Task: estimate the r2SCAN+U result for KNiO9P3 (space group R3).
Answer: incompressibility 41 GPa

Q: What does r2SCAN+rVV10 give for C12H14N2O6P2Zn (space group P-1)?
A: The incompressibility is 23 GPa.

Q: What does r2SCAN meta-GGA give for Ca2Pt4CuAl3 (space group P-4m2)?
A: The incompressibility is 120 GPa.

Task: estimate the r2SCAN meta-GGA result for CrPt2Si3 (space group Pmc21).
Answer: incompressibility 190 GPa

Q: What does r2SCAN meta-GGA give for As3InIr4La2 (space group P-4m2)?
A: The incompressibility is 154 GPa.

Q: What does r2SCAN+U give for manganese hexafluorotitanate (space group R-3)?
A: The incompressibility is 14 GPa.

Task: estimate the r2SCAN meta-GGA result for B4O11Sc2Sr2 (space group P-1).
Answer: incompressibility 114 GPa

Q: What does r2SCAN meta-GGA give for Ag6SrZn2 (space group P4/mmm)?
A: The incompressibility is 73 GPa.

Task: estimate the r2SCAN meta-GGA result for As2Ni2Y (space group P4/nmm).
Answer: incompressibility 134 GPa

Q: What does r2SCAN meta-GGA give for Ti5Ru4In (space group P4/mmm)?
A: The incompressibility is 180 GPa.

Q: What does r2SCAN meta-GGA give for Ge2NiSr (space group Cmcm)?
A: The incompressibility is 77 GPa.

Task: estimate the r2SCAN+rVV10 result for La4GeSbTe2 (space group P2/m).
Answer: incompressibility 59 GPa

Q: What does r2SCAN+rVV10 give for AgZnGaSe3 (space group Cm)?
A: The incompressibility is 63 GPa.

Q: What does r2SCAN meta-GGA give for B8Fe3Nb7 (space group P6/mmm)?
A: The incompressibility is 257 GPa.

Task: estimate the r2SCAN meta-GGA result for FeMnRhSi (space group F-43m).
Answer: incompressibility 184 GPa

Q: What does r2SCAN meta-GGA give for BaN4Zr3 (space group P63/mmc)?
A: The incompressibility is 190 GPa.